Simulation summary

Compound, Symmetry, Theory, Result
monoclinic 4BS, "P21/c, monoclinic", r²SCAN, m*_DOS (electrons) 0.73 m₀; effective DOS N_c (T = 300 K) 1.6e+19 cm^-3; energy distance from the lowest conduction band to the next 0.09 eV; hole effective mass 3.1 m₀; valence-band density-of-states effective mass 4.2 m₀; effective density of states in the valence band at 300 K 2.1e+20 cm^-3
Tm2O2Se, P-3m1, r²SCAN, m*_DOS (electrons) 1.1 m₀; effective DOS N_c (T = 300 K) 2.8e+19 cm^-3; energy distance from the lowest conduction band to the next 1.78 eV; hole effective mass 0.73 m₀; valence-band density-of-states effective mass 2.0 m₀; effective density of states in the valence band at 300 K 7e+19 cm^-3
orthorhombic Rb2NaGaSb2, "Ibam, orthorhombic", r2SCAN+rVV10, m*_DOS (electrons) 1.8 m₀; effective DOS N_c (T = 300 K) 6e+19 cm^-3; energy distance from the lowest conduction band to the next 0.07 eV; hole effective mass 0.94 m₀; valence-band density-of-states effective mass 2.5 m₀; effective density of states in the valence band at 300 K 9.6e+19 cm^-3
monoclinic NaTl(SeO4)2, "C2/m, monoclinic", r²SCAN, m*_DOS (electrons) 0.61 m₀; effective DOS N_c (T = 300 K) 1.2e+19 cm^-3; energy distance from the lowest conduction band to the next 2.89 eV; hole effective mass 3.0 m₀; valence-band density-of-states effective mass 4.0 m₀; effective density of states in the valence band at 300 K 2e+20 cm^-3
K2PbCoO4, I-4, r2SCAN+U, m*_DOS (electrons) 0.23 m₀; effective DOS N_c (T = 300 K) 2.8e+18 cm^-3; spacing of the two lowest conduction bands in the spin channel of the CBM 4.89 eV; energy of the opposite-spin conduction band minimum above the CBM 0.15 eV; hole effective mass 2.4 m₀; valence-band density-of-states effective mass 4.7 m₀
rhombohedral Na3Tl3CoO8, "R-3m, rhombohedral", r²SCAN, m*_DOS (electrons) 0.69 m₀; effective DOS N_c (T = 300 K) 1.4e+19 cm^-3; spacing of the two lowest conduction bands in the spin channel of the CBM 1.18 eV; energy of the opposite-spin conduction band minimum above the CBM 0.73 eV; hole effective mass 3.2 m₀; valence-band density-of-states effective mass 4.9 m₀
FrPH2, Pmmn, r2SCAN+rVV10, m*_DOS (electrons) 0.39 m₀; effective DOS N_c (T = 300 K) 6.1e+18 cm^-3; energy distance from the lowest conduction band to the next 0.00 eV; hole effective mass 0.82 m₀; valence-band density-of-states effective mass 1.7 m₀; effective density of states in the valence band at 300 K 5.8e+19 cm^-3
triclinic CuNbO3F, "P-1, triclinic", r²SCAN, m*_DOS (electrons) 10 m₀; effective DOS N_c (T = 300 K) 8.4e+20 cm^-3; spacing of the two lowest conduction bands in the spin channel of the CBM 0.01 eV; hole effective mass 13 m₀; valence-band density-of-states effective mass 11 m₀; effective density of states in the valence band at 300 K 9.3e+20 cm^-3
tetragonal GaAlSb2, "P-4m2, tetragonal", r2SCAN+rVV10, m*_DOS (electrons) 0.23 m₀; effective DOS N_c (T = 300 K) 2.8e+18 cm^-3; energy distance from the lowest conduction band to the next 0.89 eV; hole effective mass 0.33 m₀; valence-band density-of-states effective mass 1.0 m₀; effective density of states in the valence band at 300 K 2.6e+19 cm^-3
Ra2EuSbO6, Fm-3m, r²SCAN, m*_DOS (electrons) 3.1 m₀; effective DOS N_c (T = 300 K) 1.4e+20 cm^-3; spacing of the two lowest conduction bands in the spin channel of the CBM 4.16 eV; energy of the opposite-spin conduction band minimum above the CBM 3.67 eV; hole effective mass 2.1 m₀; valence-band density-of-states effective mass 3.5 m₀
monoclinic Cs2PaBr2Cl4, "C2/m, monoclinic", r2SCAN+rVV10, m*_DOS (electrons) 7.4 m₀; effective DOS N_c (T = 300 K) 5.1e+20 cm^-3; spacing of the two lowest conduction bands in the spin channel of the CBM 0.01 eV; energy of the opposite-spin conduction band minimum above the CBM 0.43 eV; valence-band density-of-states effective mass 19 m₀; effective density of states in the valence band at 300 K 2.1e+21 cm^-3
Ba2IBrF2, P4mm, r2SCAN+rVV10, m*_DOS (electrons) 0.53 m₀; effective DOS N_c (T = 300 K) 9.7e+18 cm^-3; energy distance from the lowest conduction band to the next 0.75 eV; hole effective mass 2.2 m₀; valence-band density-of-states effective mass 4.0 m₀; effective density of states in the valence band at 300 K 2e+20 cm^-3